## alpha-NbO2 (#88), sheared by +1.2% between the [001] and [110] axes
MACE-MPA-0 (machine-learned potential) results
lowest optical phonon frequency at Γ (imaginary shown as negative): 67.85 1/cm